Computed values

compound, case, functional, remark, "solute binding energy relative to a substitutional site in bulk Ru, negative if bound [eV]"
zirconium impurity at the (10-13)[1-210] symmetric tilt boundary in hexagonal close-packed ruthenium, "segregation site: most open Ru, boundary area per solute atom = 0.67 nm²", r²SCAN, this method missed its lab check, -0.98